{"compound": "Zr₃N₂", "space_group": "#167", "method": "r2SCAN", "lattice parameter a [Å]": 5.650, "lattice parameter c [Å]": 15.71}
{"compound": "BaCu₂As₂", "system": "slab cut parallel to the (101) plane, about 8 Å thick (on the ordered crystal's own axes), with Sb for the outermost As", "method": "optB88-vdW", "work function Φ [eV]": 4.76}
{"compound": "HfTi3O8", "space_group": "Immm", "method": "PBEsol", "mean interatomic distance between hafnium and its 6 nearest neighbouring atoms [Å]": 2.054}
{"compound": "TiSnS₂Se₂", "space_group": "#8", "method": "PBE+D3(BJ)", "density of states at the Fermi level [states/eV per atom]": 0.244}
{"compound": "lithium gallium oxide", "space_group": "#92", "method": "PBE", "electron effective mass [m_e]": 0.41}
{"compound": "W2SSeTe2", "space_group": "P3m1", "system": "As substituting for Te (site 2 of 2), 1 in 8", "method": "PET-OMat-S (machine-learned potential)", "remark": "doubtful: it includes the strain energy of another functional's geometry", "substitution energy E_sub [eV]": 0.20}
{"compound": "Cd3Hg2Se5", "space_group": "I-4m2", "system": "(100) surface, 4.3 Å film", "method": "LDA", "ionization potential (IP) [eV]": 5.85}
{"compound": "Al₃P₂As", "space_group": "#156", "system": "Te_As, 1 in 4", "method": "PET-OMat-S (machine-learned potential)", "substitution energy E_sub [eV]": 0.74}